Computed values

| Formula | Space group | Functional | Remark | Enthalpy of formation [eV per atom] |
|---|---|---|---|---|
| rhombohedral Ca2O6WZn | R3, #146 | DFT-LDA | doubtful: it includes the strain energy of another functional's geometry | -2.80 |